DFT results

Within ωB97X-D3(BJ), the transition state of the gas-phase protolysis Al(CH3CH(CH3)O)(CH3)2 + CH3SH → Al(CH3S)(CH3)2 + CH3CH(CH3)OH (singlet path) is found to have a magnitude of the imaginary frequency of 979 cm-1 and a total Hirshfeld charge on the first reactant's atoms of -0.10 e.

Within ωB97X-D3(BJ), the transition state of the gas-phase protolysis Pt(CH3)2(cod) + H2O2 → Pt(CH3)(OOH)(cod) + CH4 (singlet path; cod: 1,5-cyclooctadiene) is found to have a magnitude of the imaginary frequency of 1289 cm-1 and a total Hirshfeld charge on the first reactant's atoms of 0.23 e.

the transition state of the gas-phase ligand exchange Ti(CH3)2Cp2 + AlCl3 → Ti(CH3)2CpCl + AlCpCl2 (2-step reaction in the singlet state, step 1) was studied in ωB97X-D3(BJ), where its magnitude of the imaginary frequency equals 46 cm-1, its H-Al distance (additional bond between the two reactants) equals 2.19 Å, its H-Al Mayer bond order (additional bond between the two reactants) equals 0.12 and its total Hirshfeld charge on the first reactant's atoms equals 0.34 e.

the transition state of the gas-phase ligand exchange TaBr5 + Al(N(CH3)2)3 → Ta(N(CH3)2)Br4 + Al(N(CH3)2)2Br (singlet path, step 2 of 2) was studied in ωB97X-D3(BJ), where its magnitude of the imaginary frequency equals 49 cm-1 and its total Hirshfeld charge on the first reactant's atoms equals -0.03 e.

the transition state of the gas-phase protolysis Ti(CH3)2Cp2 + HI → Ti(CH3)Cp2I + CH4 (2-step reaction in the singlet state, step 1) was studied in ωB97X-D3(BJ), where its magnitude of the imaginary frequency equals 813 cm-1 and its total Hirshfeld charge on the first reactant's atoms equals 0.18 e.

Within ωB97X-D3(BJ), the transition state of the gas-phase abstraction Mo(PhMe)2 + H → Mo(cyclo[C(CH2)CHCHCHCHCH])(PhMe) + H2 (reaction path with spin multiplicity 2) is found to have a magnitude of the imaginary frequency of 1464 cm-1, a total Hirshfeld charge on the first reactant's atoms of 0.03 e and a net spin population on the first reactant's atoms of 0.56.

the transition state of the gas-phase abstraction Cu(Me-amd) + CH3 → Cu(CH3NC(CH2)NCH3) + CH4 (doublet path; Me-amd: N,N'-dimethylacetamidinate) was studied in ωB97X-D3(BJ), where its magnitude of the imaginary frequency equals 1726 cm-1, its total Hirshfeld charge on the first reactant's atoms equals -0.01 e and its net spin population on the first reactant's atoms equals 0.47.

the TS of the protolysis HfCl4(g) + (CH3)2NNH2(g) → Hf(CH3N(CH3)NH)Cl3(g) + HCl(g) (on the singlet potential energy surface) was studied in ωB97X-D3(BJ), where its magnitude of the imaginary frequency equals 75 cm-1 and its total Hirshfeld charge on the first reactant's atoms equals -0.16 e.

TS(Ir(CH2CHCH2)(CO)3 + CH4 → IrH(CH2CHCH2)(CH3)(CO)3, gas-phase oxidative addition) (on the singlet potential energy surface) was studied in ωB97X-D3(BJ), where its magnitude of the imaginary frequency equals 974 cm-1 and its total Hirshfeld charge on the first reactant's atoms equals -0.02 e.

Within ωB97X-D3(BJ), the transition state for the abstraction channel leading to SiBr3 + GeH3Br in the gas-phase reaction of SiBr4 with GeH3 (reaction path with spin multiplicity 2) is found to have a magnitude of the imaginary frequency of 213 cm-1, a total Hirshfeld charge on the first reactant's atoms of -0.12 e and a net spin population on the first reactant's atoms of 0.58.

the first transition state in the aqueous cleavage of the In-O bond of In(OH)2(H2O)-OZn(OH)(H2O)2 (a cluster model of an oxide of In, Ga, Zn or Sn, such as IGZO or ITO) by H2O2 (keeping its O-O bond) (3 further explicit waters, etchant at 1 mol/L, a path on which the metal first binds the new group; at this point: In-O forms) was studied in B3LYP-D4/C-PCM, where its magnitude of the imaginary frequency equals 76 cm-1 and its angle between the forming bond and the bond to the leaving group equals 80 degrees.

Within ωB97X-D3(BJ), the TS for the homogeneous vapor-phase exchange of ligands that converts Ta(C2H5)(CH3)3Cl and Zn(C2H5)2 into Ta(C2H5)2(CH3)3 and Zn(C2H5)Cl (on the singlet potential energy surface) is found to have a magnitude of the imaginary frequency of 75 cm-1 and a total Hirshfeld charge on the first reactant's atoms of -0.19 e.

the transition state of the gas-phase oxidative addition Ru(chd)(CO)2 + H2S → RuH(chd)(SH)(CO)2 (singlet path; chd: 1,3-cyclohexadiene) was studied in ωB97X-D3(BJ), where its magnitude of the imaginary frequency equals 672 cm-1 and its total Hirshfeld charge on the first reactant's atoms equals 0.17 e.

the transition state of the gas-phase reaction Mo(MeCp)(CO)(NO) + SiF(OH)(OSiH3)2 → MoH(OSiF(OSiH3)2)(MeCp)(CO)(NO) (singlet path; second reactant: a molecular model of a silanol beside a fluoride; surface modeled: silica) was studied in ωB97X-D3(BJ), where its magnitude of the imaginary frequency equals 1340 cm-1, its C-H distance (additional bond between the two reactants) equals 1.75 Å, its C-H Mayer bond order (additional bond between the two reactants) equals 0.20 and its total Hirshfeld charge on the first reactant's atoms equals 0.23 e.

the activated complex in the gas-phase protolytic reaction between B(CH3)3 and CH3OH that yields B(CH3)2(OCH3) and CH4 (on the singlet potential energy surface) was studied in ωB97X-D3(BJ), where its magnitude of the imaginary frequency equals 1374 cm-1, its B-H distance (additional bond between the two reactants) equals 1.44 Å, its B-H Mayer bond order (additional bond between the two reactants) equals 0.17 and its total Hirshfeld charge on the first reactant's atoms equals -0.08 e.

the gas-phase insertion transition state [YCl3···SiF2]‡ leading to Y(SiClF2)Cl2 (on the singlet potential energy surface) was studied in ωB97X-D3(BJ), where its magnitude of the imaginary frequency equals 76 cm-1, its Y-F distance (additional bond between the two reactants) equals 2.26 Å, its Y-F Mayer bond order (additional bond between the two reactants) equals 0.33 and its total Hirshfeld charge on the first reactant's atoms equals 0.10 e.

Within ωB97X-D3(BJ), the transition state of the gas-phase ligand exchange Al(CH3)2Cl + Si(CH3)3(N(CH3)2) → Al(N(CH3)2)(CH3)2 + SiCl(CH3)3 (on the singlet potential energy surface) is found to have a magnitude of the imaginary frequency of 126 cm-1 and a total Hirshfeld charge on the first reactant's atoms of -0.02 e.

the transition state of the gas-phase protolysis NbCp(CO)4 + CH3OH → Nb(CH3O)(CO)4 + CpH (on the singlet potential energy surface) was studied in ωB97X-D3(BJ), where its magnitude of the imaginary frequency equals 995 cm-1 and its total Hirshfeld charge on the first reactant's atoms equals 0.06 e.

Within ωB97X-D3(BJ), the transition state of the gas-phase reaction Ru(cymene) + C6H5OH → RuH(OC6H5)(cymene) (triplet path; second reactant: a molecular model of a phenolic hydroxyl; surface modeled: an oxidised carbon mask, or a resist; cymene: p-cymene) (remark: another of the model's groups binds in the highest saddle, which may lie too low) is found to have a magnitude of the imaginary frequency of 1038 cm-1, a Ru-C distance (shorter additional bond between the two reactants) of 2.28 Å, a Ru-C Mayer bond order (shorter additional bond between the two reactants) of 0.40, a Ru-C distance (longer additional bond between the two reactants) of 2.30 Å, a Ru-C Mayer bond order (longer additional bond between the two reactants) of 0.32 and a total Hirshfeld charge on the first reactant's atoms of 0.25 e.

Within ωB97X-D3(BJ), TS(Ir(CH2CHCH2)(CO)2 + HI → IrH(CH2CHCH2)I(CO)2, gas-phase oxidative addition) (on the singlet potential energy surface) is found to have a magnitude of the imaginary frequency of 74 cm-1 and a total Hirshfeld charge on the first reactant's atoms of 0.10 e.

the activated complex in the gas-phase protolytic reaction between Al(CH3)2Cl and PH3 that yields Al(CH3)2(PH2) and HCl (on the singlet potential energy surface) was studied in ωB97X-D3(BJ), where its magnitude of the imaginary frequency equals 490 cm-1 and its total Hirshfeld charge on the first reactant's atoms equals -0.03 e.

Within ωB97X-D3(BJ), the transition state of the gas-phase oxidative addition MoHCp(CO)2 + SiH2Cl2 → MoH(SiH2Cl)CpCl(CO)2 (singlet path) is found to have a magnitude of the imaginary frequency of 47 cm-1, a H-Si distance (additional bond between the two reactants) of 1.75 Å, a H-Si Mayer bond order (additional bond between the two reactants) of 0.36 and a total Hirshfeld charge on the first reactant's atoms of 0.09 e.

the activated complex in the gas-phase protolytic reaction between Sn(OH)3Cl and H2O that yields Sn(OH)4 and HCl (on the singlet potential energy surface) was studied in ωB97X-D3(BJ), where its magnitude of the imaginary frequency equals 454 cm-1 and its total Hirshfeld charge on the first reactant's atoms equals -0.04 e.

Within ωB97X-D3(BJ), the activated complex in the gas-phase protolytic reaction between Pt(CH3O)F5 and CH3OH that yields Pt(CH3O)2F4 and HF (step 2 of 2 on the triplet surface) is found to have a magnitude of the imaginary frequency of 154 cm-1, a F-H distance (additional bond between the two reactants) of 1.56 Å, a F-H Mayer bond order (additional bond between the two reactants) of 0.13, a total Hirshfeld charge on the first reactant's atoms of -0.21 e and a net spin population on the first reactant's atoms of 1.00.